Calculated properties

At the LDA (VWN) level, Au4CaO8Sr in I-4 (remark: doubtful: it includes the strain energy of another functional's geometry) shows a mixing enthalpy with respect to I41/a SrAu2O4 and I41/a CaAu2O4 of 3.271 meV/atom.